Simulation summary

tetragonal AlGaIn₂N₄ (space group I4̄) by GFN1-xTB (tight binding) → average volume per atom 14.7 Å3/atom
monoclinic Hf₃S₅Se (space group Cm) by PET-MAD-S 1.6+D3(BJ) (machine-learned potential) → average volume per atom 22.9 Å3/atom
rhombohedral ordered In₃Se₀.₇₅S₀.₂₅ (space group R3̄m) by DFT (PBEsol) → average volume per atom 25.5 Å3/atom
tetragonal AlFrGe (space group P4/nmm) by r2SCAN meta-GGA → average volume per atom 31.7 Å3/atom